Computed values

| compound | system | theory | remark | core-level Ga 2p binding-energy shift (relative to its element's mean in the defect-free film) [eV] |
|---|---|---|---|---|
| amorphous InGaZnO4 quenched at 3 K/ps | Ga atom (neighbours O at 1.75, 1.77 and 1.78 Å; nearest metal Ga at 3.07 Å; 2.72 Å from the defect) at an O vacancy (charge +2; the missing O was bonded to 1 Ga and 2 Zn; nearest metals Zn at 2.2 Å, Ga at 2.7 Å, Zn at 2.8 Å, Zn at 3.0 Å and Ga at 3.5 Å) | r2SCAN ΔSCF | not checked against measurements; a learned potential made the glass; includes a lasting rearrangement of the glass; without the cell's charged background, about 0.2 eV higher per unit of positive charge | 1.05 |